Calculated properties

When an O atom (neighbours Zn at 2.05 Å (which has 4 O), In at 2.07 Å (5 O), In at 2.22 Å (6 O), In at 2.40 Å (6 O)) in amorphous In-Ga-Zn-O (In:Ga:Zn = 10:1:1) (defect-free, quenched sample 6, 1 eV broadening, energy scale calibrated to ZnO's measured peak) is calculated with r2SCAN with a full core hole (remark: such values missed their lab check; a learned potential made the glass), the onset of the O K-edge absorption (where the cross-section reaches 0.25 Mb) is 531.46 eV, the centroid of the O K-edge absorption (over 528 to 548 eV) is 538.38 eV, the peak energy of the O K-edge absorption (1st of 2 peaks) is 533.8 eV and the peak energy of the O K-edge absorption (2nd of 2 peaks) is 537.8 eV.